r²SCAN gives the Ni₂AsBi (112̄0) surface (P6̄m2, hexagonal) (slab thickness = 7.6 Å) a WF of 4.6 eV.

r²SCAN predicts that the orthorhombic Cu₂GeSe₃ (010) surface (Imm2, orthorhombic) (slab thickness = 11.9 Å) (remark: doubtful) has a WF of 4.9 eV.

GGA-PBEsol predicts that the Fe (110) surface (Fm3̄m, cubic) (slab thickness = 6.0 Å) (remark: doubtful) has a WF of 4.5 eV. When Fe (phase not stated) is measured, the work function is 4.5 eV (single crystal, (110) face, stepped surface).

GGA-PBE gives the (10-10) surface of TaMoN2 (P-3m1) (9.9 Å film) a WF of 4.2 eV.

DFT-LDA predicts that the CoPt (112̄0) surface (R3̄m, rhombohedral) (slab thickness = 6.6 Å) has a WF of 5.2 eV.

r²SCAN gives the (010) surface of Ni3Te2 (P21/m) (3.7 Å film) a WF of 4.8 eV.

GGA-PBEsol gives the (110) surface of rock-salt NbC (Fm-3m) (6.3 Å film) a WF of 4.0 eV. As measured, NbC (Fm-3m) has a work function of 4.02 eV (298 K).

GGA-PBE gives the ordered PtGe₀.₅Si₀.₅ (100) surface (Pmn2₁, orthorhombic) (slab thickness = 7.3 Å) a WF of 4.8 eV.